## trigonal WSnTe4 (space group P3m1)
WC+SOC results
remark: doubtful: the result may have an error that comes from the set-up or the analysis
average DOS within approximately ±0.2 eV of the Fermi level: 0.633 states/eV per atom

## monoclinic Ta2WS6 (space group Cm)
LDA results
average DOS within approximately ±0.2 eV of the Fermi level: 0.539 states/eV per atom